Q: What does DFT (r2SCAN) give for CaAg₂Ga in Pnma?
A: The CIELAB lightness L* is 83, the a* value is -1, the b* is -2 and the C* is 2.